Compound & Space group & Case & Functional & Remark & Transition level above valence band (0/-1) [eV] & Transition level below conduction band (0/-1) [eV] \\
\hline
ZnGaInO$_{4}$ & P2/m & $\mathrm{F_{i}}$-$\mathrm{Li_{Zn}}$ complex, cation-ordered structure, total magnetic moment 2 μB for q = 0 and 1 μB for q = -1 & HSE & the same atoms are lower as another defect & 0.96 & 2.06 \\